DFT results

PBE0-D3(BJ)/SMD//B3LYP-D4 run on Si–O bond-breaking reaction of the SiO2 model cluster Si(OSiH3)2(OH)-OSiH3 with HF and HCl in water, associative reaction path, 1 M etchant as a preformed complex, 3 added explicit waters (remark: this method missed its lab check; the change with temperature is unreliable) finished: lg(k/s⁻¹) per bond from Eyring theory at 80 °C and c(preassociated etchant) = 1 mol/L = 0.5
r2SCAN-D4/SMD//B3LYP-D4 run on the aqueous cleavage of the B-O bond of B(OH)2-OB(OH)2 (a cluster model of B2O3) by HF2⁻, 3 further explicit waters, etchant at 1 mol/L, associative path (remark: this method missed its lab check; the change with temperature is unreliable) finished: per-bond log10 TST rate (rate in s⁻¹) for 1 M etchant at T = 80 °C = 6.1
r2SCAN-D4/SMD//B3LYP-D4 run on the aqueous cleavage of the Si-O bond of SiF3-OSiH3 (a cluster model of SiO2) by F⁻, 3 further explicit waters, etchant at 1 mol/L, associative path (remark: this method missed its lab check; the change with temperature is unreliable; rough, as its top isn't a saddle) finished: per-bond log10 TST rate (rate in s⁻¹) for 1 M etchant at T = 80 °C = 4.9
DLPNO-CCSD(T)/CBS//B3LYP-D4 plus ωB97M-V/SMD solvation run on aqueous Si(OSiH3)3-OH + HF2⁻ reaction (Si–O cleavage, SiO2 cluster model), 3 additional explicit water molecules, 1 M etchant, associative mechanism (remark: this method missed its lab check; the change with temperature is unreliable) finished: per-bond log10 TST rate (rate in s⁻¹) for 1 M etchant at T = 80 °C = 2.2
LC-ωPBE-D3(BJ)/SMD//B3LYP-D4 run on aqueous cleavage of the Si-H bond of Si(SiH3)3-H (a cluster model of silicon) by water (helped by F⁻), 3 additional explicit water molecules, 1 M etchant, associative mechanism (remark: this method missed its lab check; the change with temperature is unreliable) finished: per-bond log10 TST rate (rate in s⁻¹) for 1 M etchant at T = 80 °C = -9.7
ωB97M-V/C-PCM//B3LYP-D4 run on aqueous reaction Si(NHSiH3)2F-NHSiH3 + F⁻ (Si–N cleavage, SiN_x cluster model), 3 additional explicit water molecules, 1 M etchant, associative mechanism (remark: this method missed its lab check; the change with temperature is unreliable; ωB97M-V's Si-N barriers are far below those from measured etch rates) finished: per-bond log10 TST rate (rate in s⁻¹) for 1 M etchant at T = 80 °C = -0.3
LC-ωPBE-D3(BJ)/SMD//B3LYP-D4 run on aqueous Si–Si bond cleavage in Si(SiH3)2(OH)-SiH3 (a cluster model of silicon) by H2O with the assistance of H3PO4, direct mechanism with no adduct intermediate, 3 additional explicit waters, etchant concentration 1 mol/L (remark: this method missed its lab check; the change with temperature is unreliable) finished: per-bond log10 TST rate (rate in s⁻¹) for 1 M etchant at T = 80 °C = -8.9, per-bond log10 TST rate (rate in s⁻¹) for 1 M etchant at T = 160 °C = -6.9
r2SCAN-D4/SMD//B3LYP-D4 run on attack of water on Si(OH)3-OAl(OH)2(H2O) (a cluster representing aluminum silicate) that breaks the Si–O bond in aqueous solution, neat H₂O, associative path, 3 added explicit H₂O (remark: this method missed its lab check; the change with temperature is unreliable; the metal has fewer neighbors than in many solids, so may react far more easily than its film; the metal may hold too few waters; forms with a further bridge, which can be much lower, were left out) finished: decadic logarithm of the Eyring–Polanyi rate per bond in s⁻¹ at 80 °C in neat water = 1.3, decadic logarithm of the Eyring–Polanyi rate per bond in s⁻¹ at 160 °C in neat water = 3.2
LC-ωPBE-D3(BJ)/SMD//B3LYP-D4 run on the aqueous cleavage of the Si-N bond of Si(OH)3-NH2 (a cluster model of silicon nitride) by water (helped by H2SO4), 3 further explicit waters, etchant at 1 mol/L, its parts already together, associative path (remark: this method missed its lab check; the change with temperature is unreliable; ωB97M-V's Si-N barriers are far below those from measured etch rates) finished: lg(k/s⁻¹) per bond from Eyring theory at 80 °C and c(preassociated etchant) = 1 mol/L = 8.0, lg(k/s⁻¹) per bond from Eyring theory at 160 °C and c(preassociated etchant) = 1 mol/L = 9.1
PBE0-D3(BJ)/SMD//B3LYP-D4 run on cleavage of the Si–H bond in the Si(GeH3)(SiH3)(OH)–H cluster model of SiGe by OH⁻ in aqueous solution, 3 additional explicit water molecules, 1 M etchant, associative mechanism (remark: this method missed its lab check; the change with temperature is unreliable) finished: per-bond log10 TST rate (rate in s⁻¹) for 1 M etchant at T = 80 °C = 4.8
DLPNO-CCSD(T)/CBS//B3LYP-D4 plus ωB97M-V/SMD solvation run on aqueous cleavage of the Si-O bond of Si(OH)F2-OH by OH⁻, 3 additional explicit water molecules, 1 M etchant, associative mechanism (remark: this method missed its lab check; the change with temperature is unreliable) finished: per-bond log10 TST rate (rate in s⁻¹) for 1 M etchant at T = 80 °C = 1.2
PBE0-D3(BJ)/SMD//B3LYP-D4 run on Si–Si oxidation by HO2⁻(aq) in silicon modeled as the Si(OH)3-SiH2OH cluster, 3 additional explicit water molecules, 1 M etchant, stepwise oxidation (remark: this method missed its lab check; the change with temperature is unreliable; rough, as its top isn't a saddle) finished: per-bond log10 TST rate (rate in s⁻¹) for 1 M etchant at T = 80 °C = 8.1